crystal; theory; remark; result
one Ag atom on free-standing monolayer 1H-MoS2 with one S vacancy in the upper face, at 6% biaxial tension; HSE06+rVV10 on r2SCAN+rVV10 geometries; "not checked against measurements; from below, a trap on the path costs more to leave"; "Ea for penetration of the sheet from above, from the landing site 1.69 eV; ΔE‡ for upward passage through the sheet, relative to the landing site on the lower face 0.78 eV"
one W atom on free-standing graphene with a single C vacancy whose 3 rim atoms are replaced by N; r2SCAN+rVV10; "not checked against measurements; a trap on the path costs more to leave; leaving the opening costs more"; Eb for penetration through the sheet, from the landing site 2.37 eV
one Sb atom on free-standing monolayer 1H-WS2 with two neighbouring empty S columns; r2SCAN+rVV10; not checked against measurements; Eb for penetration through the sheet, from the landing site 3.75 eV
one Pd atom on free-standing monolayer 1H-WSe2 with two neighbouring Se vacancies in the upper face; rev-vdW-DF2 on r2SCAN+rVV10 geometries; not checked against measurements; "Ea for penetration of the sheet from above, from the landing site 4.35 eV; ΔE‡ for upward passage through the sheet, relative to the landing site on the lower face 2.11 eV"
one Sc atom on free-standing pristine monolayer h-BN; RPBE on r2SCAN+rVV10 geometries; "not checked against measurements; assumes that the spin changes freely"; Eb for penetration through the sheet, from the landing site 4.57 eV
one Pd atom on defect-free freestanding single-layer 1H-MoTe2; HSE06+rVV10 on r2SCAN+rVV10 geometries; not checked against measurements; Eb for penetration through the sheet, from the landing site 1.05 eV
free-standing defect-free graphene with one Ni adatom, at 2% biaxial tensile strain; HSE06+rVV10 on r2SCAN+rVV10 geometries; not checked against measurements; Eb for penetration through the sheet, from the landing site 7.23 eV
one Cr atom on free-standing single-layer h-BN with an SW (55-77) defect; r2SCAN+rVV10; "not checked against measurements; the atom heals the defect; a trap on the path costs more to leave; from below, a trap on the path costs more to leave; the highest hop lies on one face, not in the crossing"; "Ea for penetration of the sheet from above, from the landing site 0.48 eV; ΔE‡ for upward passage through the sheet, relative to the landing site on the lower face 0.57 eV"
one Au adatom on freestanding perfect 1H-MoS2 monolayer with the in-plane lattice expanded by 4% biaxially; r2SCAN+rVV10; not checked against measurements; Eb for penetration through the sheet, from the landing site 3.00 eV
one Au atom on free-standing pristine monolayer 1H-WSe2, at 2% biaxial tension; RPBE on r2SCAN+rVV10 geometries; not checked against measurements; Eb for penetration through the sheet, from the landing site 3.84 eV
one Al atom on free-standing graphene with a six-atom hole (one ring) whose 6 rim atoms each carry one F; HSE06+rVV10 on r2SCAN+rVV10 geometries; "not checked against measurements; a trap on the path costs more to leave"; Eb for penetration through the sheet, from the landing site 0.65 eV
single Ag adatom on a free-standing h-BN monolayer containing a single N vacancy; HSE06+rVV10 on r2SCAN+rVV10 geometries; not checked against measurements; "Ea for penetration of the sheet from above, from the landing site 3.62 eV; ΔE‡ for upward passage through the sheet, relative to the landing site on the lower face 3.62 eV"
one Mg atom on free-standing monolayer 1T-SnS2 with two S vacancies, one in each face and as close as they can be; rev-vdW-DF2 on r2SCAN+rVV10 geometries; "not checked against measurements; may not be converged; a trap on the path costs more to leave"; Eb for penetration through the sheet, from the landing site 1.09 eV
lone vanadium atom on a free-standing one-layer 1H-MoSe2 membrane with one missing Se atom in the top face; RPBE on r2SCAN+rVV10 geometries; "not checked against measurements; from below, a trap on the path costs more to leave"; "Ea for penetration of the sheet from above, from the landing site 2.49 eV; ΔE‡ for upward passage through the sheet, relative to the landing site on the lower face 0.55 eV"
single Cr adatom on freestanding graphene with one C vacancy, lattice expanded 4% in both in-plane directions; r2SCAN+rVV10; "not checked against measurements; leaving the opening costs more"; Eb for penetration through the sheet, from the landing site 1.74 eV
one Cr atom on suspended single-layer 1T-PtSe2 with a closest-spaced pair of V_Se, one per face; rev-vdW-DF2 on r2SCAN+rVV10 geometries; "not checked against measurements; may not be converged; a trap on the path costs more to leave; leaving the opening costs more"; Eb for penetration through the sheet, from the landing site 0.42 eV